Calculated properties

formula; case; functional; remark; result
amorphous SiO2 with 4.1 OH per nm²; "reaction O-H* + MoCl5 → O-MoCl4* + HCl at a full inhibitor layer of trimethoxy(phenyl)silane (bound by SiPh(OMe)3 + H* → SiC8H11O2* + CH4O; 2.1 per nm²), less one molecule per cell,, 1.45 nm² cell, gas at 10 Pa"; transition-state theory on HSE06-D3(BJ)//r2SCAN+rVV10; "not checked against measurements; one patch of a glass that a learned potential made; the reference layer relaxed to a lower form; the slab has a lower form; with estimated vibrations"; "log10 of the net rate per site in s⁻¹, ignoring competing reactions (250 °C) -0.2; log10 of the net rate per site in s⁻¹, ignoring competing reactions (400 °C) -0.2; log10 of the net rate per site in s⁻¹, ignoring competing reactions (550 °C) -0.3"
Gd-doped monoclinic ZrO₂ (P21/c) with Gd on 6.25% of cation sites and charge-compensating vacancies on 1.56% of O sites; clamped to the polar phase's (001) plane at 0% biaxial strain, in its own lowest orientation, one quasi-random Zr30Gd2O63 cell; r2SCAN+rVV10; -; "mean Born effective charge of Gd 3.97 e; mean Born effective charge of Zr 5.27 e; mean Born effective charge of O -2.64 e"